DFT results

Formula, Symmetry, Method, Calculated largest energy gap near the Fermi level [eV], Calculated HOMO-LUMO gap [eV]
ilmenite-type ZnGeO3, -, HSE06@PBE, 4.243, 4.243
In3P2As, No. 21, HSEsol, 0.743, 0.743